Simulation summary

r2SCAN+rVV10 gives the (110) face of monoclinic C<sub>12</sub>H<sub>8</sub>MnN<sub>4</sub>S<sub>2</sub> (C2/c, no. 15) (terminated by 2 H (out of C<sub>3</sub>H<sub>2</sub>NS), with 2 C, C<sub>2</sub>H<sub>2</sub>, CNS, H, H, CH, C<sub>3</sub>NS (out of C<sub>3</sub>H<sub>2</sub>NS) and C beneath) a magnetic moment within the atomic spheres of the uppermost Mn atoms of 4.02 Bohr magnetons.

r2SCAN with HSE06 band edges predicts that Zn vacancy in ZnPt3O6 (Cmmm) (remark: further charges may be stable) has a (-/0) level relative to the valence band maximum of 0.05 eV, a (-/0) level's depth below the conduction band minimum of 1.18 eV, a (2-/-) level relative to the valence band maximum of 0.19 eV and a (2-/-) level's depth below the conduction band minimum of 1.04 eV.

r²SCAN gives the (10-11) face of trigonal Zn<sub>2</sub>Cu<sub>2</sub>Mg<sub>3</sub>P<sub>4</sub> (P-3m1, no. 164) (Mg-terminated, with Cu, P and P beneath) a direction-averaged surface stress (tensile positive) of -0.8 N/m.

r2SCAN with HSE06 band edges predicts that a missing Ge atom (v<sub>Ge</sub>) in tetragonal Be<sub>2</sub>GeSiAs<sub>4</sub> (I-4, no. 82) has a number of unpaired spins in charge state +1 of 1 and a number of unpaired spins in charge state 0 of 0.00.

r2SCAN+rVV10 gives the (210) face of rock-salt HgTe (Fm-3m, no. 225) (HgTe-terminated, with HgTe beneath) an out-of-plane displacement of outer mercury atoms (positive away from the slab centre) of -0.23 angstrom and an out-of-plane displacement of outer tellurium atoms (positive away from the slab centre) of 0.07 angstrom.

r²SCAN gives the (010) face of monoclinic AlZn<sub>3</sub>Ni<sub>2</sub>La<sub>2</sub> (Cm, no. 8) (AlZn3Ni2La2-terminated, with AlZn3Ni2La2 beneath) an electron work function of 3.54 eV.

r2SCAN+rVV10 predicts that a neutral Te vacancy in Cu2HgSnTe4 (I-42m) (Te-rich) (remark: ends as Hg on Te's site beside a vacancy of Hg) has an unrelaxed formation energy E<sub>f</sub> of 2.79 eV and a change in total magnetic moment of 0.0 Bohr magnetons.

r²SCAN predicts that the (001) surface of CsVO2(SeO3) (P21) (ending in O over Se and Cs) has an out-of-plane displacement of outer oxygen atoms (positive away from the slab centre) of -0.24 angstrom.

r2SCAN with HSE06 band edges gives P-site Si (Si<sub>P</sub>) in orthorhombic CdP<sub>2</sub> (Pna2<sub>1</sub>, no. 33) (crystallographic site 4a located at 0.12, 0.44, 0.35) a no-phonon line energy for electron trapping by the defect in charge state 0 of 1.44 eV, a d<sub>FC</sub> (electron capture, initial charge state 0) of 0.15 eV, an average phonon energy for electron capture in charge state 0 of 31 meV, a Huang–Rhys factor (lower bound) for electron capture in the 0 charge state of 5.0, a classical ΔE<sub>b</sub> for nonradiative electron capture at charge 0 of 2.73 eV and a PL peak position for radiative electron capture by the 0 charge state of 1.29 eV.

HSE06 gives a S–S defect pair (S<sub>P</sub>–S<sub>P</sub>) in GaP a metastable (+/2+) level relative to the valence band maximum of 1.91 eV and a metastable (+/2+) level's depth below the conduction band minimum of 0.33 eV.

r2SCAN with HSE06 band edges gives Ag vacancy in Ag3Sn2Ge3P6 (I-43m) (in the growth that favours it most) a formation energy in the 0 charge state with the Fermi level at the valence band maximum of 0.31 eV and a formation energy in the -1 charge state with the Fermi level at the valence band maximum of 0.34 eV.

HSE06 gives C14H10Cl4Fe2N8 (P21/c) a calculated bandgap in the monolayer limit of 2.75 eV.

r2SCAN with HSE06 band edges gives antisite N on the W sublattice (N<sub>W</sub>) in wurtzite-derived WZn<sub>3</sub>N<sub>4</sub> (Δμ from equilibrium with the host's decomposition products) a defect formation energy at mid-gap of 8.70 eV.

r2SCAN+U gives double perovskite MoFeCa<sub>2</sub>O<sub>6</sub> a formation energy from the elements of -2.55 eV/atom.

r²SCAN gives the (001) face of monoclinic In<sub>4</sub>Au<sub>2</sub>Ba<sub>3</sub> (C2/m, no. 12) (Ba-terminated, with In beneath) an E<sub>surf</sub> of 0.58 J m-2.

r2SCAN with HSE06 band edges gives O-site N (N<sub>O</sub>) in monoclinic GeSi<sub>2</sub>O<sub>6</sub> (C2/c, no. 15) (8f site at (0.11, 0.3, 0.15), most favorable growth conditions for the defect) (remark: further charges may be stable) a defect formation energy at mid-gap of 3.12 eV.

r²SCAN predicts that a neutral missing Al atom (v<sub>Al</sub>) in brownmillerite Al<sub>2</sub>Ca<sub>2</sub>O<sub>5</sub> (Wyck. 4b, frac. coords. 0.25 0.57 0.04, Al-rich environment) has an E<sub>f</sub> of 10.59 eV.

r²SCAN predicts that the (001) surface of Ir2Si (Pnma) (ending in Ir over Si) has an E<sub>surf</sub> of 2.16 J m-2.

r²SCAN gives Ca3Ag4In2 (C2/m) a nearest-neighbour Ag–In distance of 2.77 angstrom and a nearest-neighbour Ca–Ag distance of 3.12 angstrom.

r²SCAN predicts that a pair of Ga_Sr and Sr_Ga antisite defects in hexagonal GaSr<sub>3</sub>N<sub>3</sub> (P6<sub>3</sub>/m, no. 176) (charge: 0) (remark: ends as another defect, in which an exchanged atom lies far from the site that it was given) has a swap energy ΔE<sub>swap</sub> for two nearby atoms of 4.06 eV.

r2SCAN with HSE06 band edges gives Dy-site Pr (Pr<sub>Dy</sub>) in trigonal DyLi<sub>3</sub>Sb<sub>2</sub> (P-3m1, no. 164) (at the allowed chemical potentials that minimize its formation energy) a formation energy in the 0 charge state with the Fermi level at the valence band maximum of 0.07 eV.

r2SCAN with HSE06 band edges gives H in an interstitial position (H<sub>i</sub>) in monoclinic ReNa<sub>3</sub>Rb<sub>2</sub>O<sub>6</sub> (C2/m, no. 12) (remark: further charges may be stable) a (0/+) level relative to the valence band maximum of 2.14 eV and a (0/+) level's depth below the conduction band minimum of 1.40 eV.

r²SCAN predicts that a small hole polaron in monoclinic Cu<sub>2</sub>Sr<sub>4</sub>O<sub>7</sub> (P2<sub>1</sub>/c, no. 14) has a trapping energy E<sub>trap</sub> of 0.13 eV, a height of the level above the top of the valence band of 0.49 eV, a lattice distortion energy of 0.36 eV and a hopping barrier of 0.09 eV.

HSE06 gives an As–Sn defect pair (As<sub>Ge</sub>–Sn<sub>Ge</sub>) in Ge a complex binding energy (Fermi level at the valence band maximum, positive = bound) of 0.12 eV, a complex binding energy (Fermi level in the middle of the gap, positive = bound) of 0.12 eV, a complex binding energy (Fermi level at the conduction band minimum, positive = bound) of 0.12 eV and a complex binding energy (neutral defects, positive = bound) of 0.12 eV.